Calculated properties

SevenNet-l3i5 (machine-learned potential) run on SrZn₂Ag in P4/mmm finished: V/N = 22 Å³ per atom